Q: What does transition-state theory on HSE06-D3(BJ)//r2SCAN+rVV10 with a CCSD(T) cluster correction give for the etch step (*Si)GeF3 + H2O(g) → *SiH + GeF3(OH)(g) (H2O breaking the last Ge-Si back bond) on hydrogen-terminated silicon (111) with one Si-H bond per top-layer atom (1.15 nm² cell) (remark: r2SCAN+rVV10 missed its lab check on barriers)?
A: The log10 of the elementary-step rate per free surface site in s⁻¹ from the gas at p = 1 Torr and T = 25 °C is -35.7, the log10 of the elementary-step rate per free surface site in s⁻¹ from the gas at p = 1 Torr and T = 250 °C is -19.4, the log10 of the elementary-step rate per free surface site in s⁻¹ from the gas at p = 1 Torr and T = 600 °C is -10.6, the log₁₀[k(25 °C)/s⁻¹] for reaction from the adsorbed complex is -28.3 and the log₁₀[k(250 °C)/s⁻¹] for reaction from the adsorbed complex is -10.9.